Experiment gives C (P63/mmc) a = 2.46, c = 6.708 Å (2H graphite). PBE0 gives graphite (C) (space group P6₃/mmc, hexagonal) (remark: it relaxed far from the starting structure) a lattice parameter a of 2.449 Å and a unit-cell edge length c of 8.318 Å.